{"formula": "Ge3Hf2SiN8", "sg": "C2", "xc": "LDA", "remark": "doubtful: the cell and its end members may not have kept one structure", "energy of mixing from Ge3Si3N8 and Ge3Hf3N8 in the C2 structure [meV/atom]": 0.504}